{"formula": "PbAu2Sb2", "sg": "Cmcm", "xc": "DFT-PBE", "volume [Å³ per atom]": 32.0}
{"formula": "Pd2BaPAs", "sg": "P4mm", "xc": "r²SCAN+rVV10", "computed band gap [eV]": 0.00}
{"formula": "AgAuF4 (silver tetrafluoroaurate)", "sg": "I4/mcm", "case": "biaxially strained by +2% in the (001) plane", "xc": "PBE0@PBE", "computed smallest direct gap [eV]": 3.951}
{"formula": "MgZnO2", "sg": "P3m1", "case": "+1% biaxial strain in the (0001) plane", "xc": "PET-OMat-S+D3(BJ) (machine-learned potential)", "energy relative to the unstrained cell [meV/atom]": 1.298, "mean in-plane stress, positive in tension [GPa]": 1.721}
{"formula": "Pt2ThSi2", "sg": "I4/mmm", "xc": "DFT (LDA)", "computed band gap [eV]": 0.00}
{"formula": "WMo", "sg": "Cmmm", "case": "+0.8% uniaxial strain along [001]", "xc": "DFT-PBE", "lowest optical phonon at the zone centre (negative if imaginary) [cm⁻¹]": 135.1}
{"formula": "AlBaS2F", "sg": "P4/mmm", "xc": "DFT (LDA)", "elastic constant C44 [GPa]": 69.44}
{"formula": "CoMo2", "sg": "Fm-3m", "case": "pressure: 3 GPa", "xc": "AM05", "density of states within about 0.2 eV of the Fermi level [states/eV per atom]": 1.253}